La2LuO6Y (#146) by r²SCAN → hole effective mass (harmonic mean over directions) 1.590 m_0, Voigt–Reuss–Hill shear modulus 50.21 GPa, Hill Young's modulus EH 133.6 GPa, formation energy referenced to the R-3 phases of LaLuO3 and LaYO3 0.278 meV per atom, Poisson's ratio νH in the Hill approximation 0.330, polycrystalline longitudinal elastic wave velocity vl 5.429 km s⁻¹
As4Cd2Ge (#62), substitutional molybdenum on the cadmium site, substitution level 1/8 by M05-2X (remark: doubtful: the moment doesn't fit the electron count, so bands are partly filled on this k-mesh) → computed HOMO-LUMO energy gap ΔEHL 0.000 eV, net spin magnetisation per cell 1 μB, largest local magnetic moment (spin contribution) 1.336 μB